Computed values

Calculations on Ni2PdIn (space group P4/mmm) with HSE06 (remark: doubtful: it relaxed to a cell whose proportions differ from the given one's by over 8%) yield a lowest optical phonon frequency at Γ (imaginary shown as negative) of 107.0 cm⁻¹.
With r2SCAN, we obtain for Ba₂Zn₄Bi₃P (space group C222, No. 21) (+1.5% biaxial strain in the (001) plane) a lowest optical phonon frequency at Γ (imaginary shown as negative) of 35.49 cm⁻¹.
Calculations on La₃Cd₂ (space group I4/mmm, No. 139) with r2SCAN yield a lowest optical phonon frequency at Γ (imaginary shown as negative) of 37.75 cm⁻¹.
With r2SCAN, we obtain for Sc₃Ag₂Zn (space group P4/mmm, No. 123) (on the lattice of Sc3Ni2Zn) a lowest optical phonon frequency at Γ (imaginary shown as negative) of 100.9 cm⁻¹.